DFT results

Within rev-vdW-DF2, CH3CH2I* → C2H5* + I* on Ru(0001) precovered with 9.8 CO/nm² (surface cell area 1.02 nm²) (remark: this method missed its lab check on clean surfaces' barriers; any barrier to entering the layer is left out) is found to have a TS energy vs. gas-phase reactant of -0.69 eV.